Calculated properties

[r2SCAN molecular dynamics] molybdenum (100) (clean starting surface, added sulfur coverage 7.6 nm⁻²), recoil ejection of S from the surface, momentum imparted along the outward normal to the topmost atom, S, held to the surface by 5 S-Mo bonds, 0.79 nm² surface cell at 0 K (remark: not checked against measurements): residual outward Ek of escaped S (est., E_recoil = 5.938 eV) = 0.19 eV, residual outward Ek of escaped S (est., E_recoil = 8.043 eV) = 2.36 eV
[optB88-vdW on rev-vdW-DF2 geometries] bare rutile SnO2(110), ordered monolayer of the carboxylic acid C12H24O3 (R-COOH → RCOO* + H*, R = 11-hydroxyundecyl, H* on a surface anion), 2.33 molecules/nm², 1 per cell (remark: not checked against measurements; sensitive to the slab's thickness): reaction energy per molecule relative to the uncoated surface and gas-phase molecules (negative = favorable) = -3.84 eV